- AlCu4Sc (F-43m, no. 216): HSE06 mean atomic volume 14 Å3/atom
- MoNbTiZn (P4mm, no. 99), uniaxial strain ε = -3% along [001]: r2SCAN calculated band gap 0.0 eV
- Cl6KLiPd (P312, no. 149), under biaxial strain of -2.4% in the (11-20) plane: r2SCAN+D3(BJ) mean atomic volume 25 Å3/atom
- Sn3NO4F3 (R3): PBEsol (remark: without LO-TO splitting) highest phonon wavenumber at q = 0 (without LO–TO splitting) 1329 cm-1